First-principles data

Within r2SCAN+rVV10, the monoclinic Ga7AlSb4As4(010) surface (Pm) is found to have a surface energy of 0.73 J/m2.

Within r2SCAN+rVV10, the monoclinic KAl2GeAs(201) surface (P2/m) is found to have a surface energy of 0.57 J/m2.